{"formula": "MgRhSb (magnesium rhodium antimonide)", "sg": "F-43m, no. 216", "case": "(110) surface plane, 6.6 Å film", "xc": "HISS", "workfunction [eV]": 4.31}
{"formula": "Cu3SbS4", "sg": "P-43m", "case": "Ge substituting for Sb, 1 in 4", "xc": "DFT (PBEsol)", "density of states within about 0.4 eV of the Fermi energy [states/eV per atom]": 0.388}
{"formula": "alpha-Mg2C3", "xc": "DD-PBE0", "calculated largest energy gap near the Fermi level [eV]": 2.721, "calculated E_gap (HOMO-LUMO) [eV]": 2.721}
{"formula": "intermetallic V15Mn", "sg": "Cmmm, no. 65", "case": "W at the vanadium position (W_{V}) (site 1 of 7), 1 in 30", "xc": "HSE06 hybrid DFT", "remark": "doubtful: it relaxed to a cell whose proportions differ from the given one's by over 8%", "density of states within about 0.4 eV of the Fermi energy [states/eV per atom]": 0.975}
{"formula": "intermetallic V6W5Mo (001) surface", "sg": "Immm, no. 71", "case": "19.3 Å film", "xc": "r2SCAN+SOC", "density of states within about 0.2 eV of the Fermi energy [states/eV per atom]": 0.854}
{"formula": "Ba2BiNbO6 (barium bismuth niobium oxide)", "sg": "C2/m, no. 12", "case": "(010) surface plane, 12.0 Å film", "xc": "mBEEF", "remark": "doubtful: it includes the strain energy of another functional's geometry", "surface energy [J m⁻²]": 0.42}
{"formula": "calcium-intercalated graphite (CaC6)", "case": "La at the Ca position (La_{Ca}), 1 in 8", "xc": "vdW-DF2", "remark": "doubtful: it includes the strain energy of another functional's geometry", "substitution energy [eV]": 0.02}
{"formula": "Ca3SiO", "sg": "Imma, no. 74", "case": "In at the Ca position (In_{Ca}) (11-fold site), 1 in 18", "xc": "r2SCAN meta-GGA", "cell parameter a [Å]": 6.607, "b lattice parameter [Å]": 9.448, "c-axis lattice parameter [Å]": 6.665, "average bond length at the dopant site (2 nearest neighbors) [Å]": 2.544, "atomic volume change ΔΩ/Ω0 [%]": 0.285}
{"formula": "DyCuOSe", "sg": "P4/nmm, no. 129", "xc": "r2SCAN meta-GGA", "remark": "not the ground state", "maximum site-projected spin moment [μB]": 4.787}
{"formula": "Fr2TaOCl5", "sg": "I4mm, no. 107", "xc": "r2SCAN meta-GGA", "electron band mass [m_e]": 1.81}
{"formula": "SnWMoS6 (tin tungsten molybdenum sulfide)", "sg": "Cm, no. 8", "case": "2D sheet, 1 layer", "xc": "rVV10", "formation enthalpy [eV per atom]": -0.50}
{"formula": "In3GaP2Sb2", "sg": "R3m", "case": "Ge substituting for Ga, 1 in 4", "xc": "HSE06 hybrid DFT", "density of states within about 0.4 eV of the Fermi energy [states/eV per atom]": 0.109}
{"formula": "intermetallic NbRu2Al", "sg": "Fm-3m, no. 225", "case": "Fe at the Ru position (Fe_{Ru}), 1 in 16", "xc": "N12", "substitution energy [eV]": 0.47}
{"formula": "Ta3NbO10 (tantalum niobium oxide)", "sg": "P1, no. 1", "case": "neutral O vacancy (V_{O}) (site 1 of 10), 28-atom cell, from the pure elements", "xc": "LAK", "remark": "doubtful: it includes the strain energy of another functional's geometry", "energy of formation [eV]": 6.42}
{"formula": "intermetallic SrMg4Ga2 (100) surface", "sg": "Cmmm, no. 65", "case": "11.3 Å film", "xc": "HISS", "calculated electronic band gap [eV]": 0.00}
{"formula": "TaAs (tantalum arsenide)", "sg": "P63/mmc, no. 194", "case": "(10-10) surface plane, 11.6 Å film", "xc": "r2SCAN+D3(BJ)-ATM", "workfunction [eV]": 4.45}